{"compound": "In2Al2P3Sb", "space_group": "Pmm2", "method": "DFT (LDA)", "remark": "doubtful", "hole effective mass mh* harmonically averaged over directions [mₑ]": 0.350}
{"compound": "InSc2YN4", "space_group": "I4/mmm", "method": "DFT (r2SCAN)", "remark": "doubtful: two programs disagree under PBEsol", "hole effective mass mh* harmonically averaged over directions [mₑ]": 0.537}